With B3LYP-D4/C-PCM, we obtain for INT2 for In–As cleavage by HF in the InAs cluster model In(OH)$_2$(H$_2$O)-AsH$_2$ in aqueous solution (6 further explicit waters, etchant at 1 mol/L, a path on which the metal first binds the new group; at this point: with the bond whole and a new group other than water on the metal) an indium–arsenic separation along the bond to the leaving group of 2.793 Å, a new-bond length d(In–F) of 2.126 Å and an angle of the new bond relative to the bond to the leaving group of 95 degrees.